Simulation summary

Boltzmann equation in r2SCAN+rVV10 predicts that ordered Mg0.8Cd0.2Se [I-4] (temperature: 300) has a mean lattice thermal conductivity at 300 K by the Boltzmann equation in r2SCAN of 7.20 W/(m K), a lattice thermal conductivity in its worst direction at 300 K by the Boltzmann equation in r2SCAN of 6.47 W/(m K), a ratio of the best direction's lattice thermal conductivity to the worst's at 300 K by the Boltzmann equation in r2SCAN of 1.17, a mean width of the phonons, as a share of their frequency, at 300 K by the Boltzmann equation in r2SCAN of 0.84 % and a share of the lattice thermal conductivity that is tunnelling between modes at 300 K by the Boltzmann equation in r2SCAN of 1.33 %.

Boltzmann equation in r2SCAN gives Ca4GdSe5 [I4/m] (temperature: 300) (remark: without scattering by electrons or spins; metallic, and in good metals electrons carry most of the heat; the lattice part leaves out scattering by electrons, so may be too high) a mean lattice thermal conductivity at 300 K by the Boltzmann equation in r2SCAN of 9.79 W/(m K), a lattice thermal conductivity in its worst direction at 300 K by the Boltzmann equation in r2SCAN of 8.69 W/(m K) and a ratio of the best direction's lattice thermal conductivity to the worst's at 300 K by the Boltzmann equation in r2SCAN of 1.38.

Boltzmann equation in r2SCAN gives Cu2CdSnTe2S2 [C2] (temperature: 300) a mean lattice thermal conductivity at 300 K by the Boltzmann equation in r2SCAN of 3.98 W/(m K), a lattice thermal conductivity in its worst direction at 300 K by the Boltzmann equation in r2SCAN of 3.55 W/(m K), a ratio of the best direction's lattice thermal conductivity to the worst's at 300 K by the Boltzmann equation in r2SCAN of 1.19, a mean width of the phonons, as a share of their frequency, in r2SCAN at 300 K of 2.2 % and a share of the lattice thermal conductivity that is tunnelling between modes at 300 K by the Boltzmann equation in r2SCAN of 1.68 %.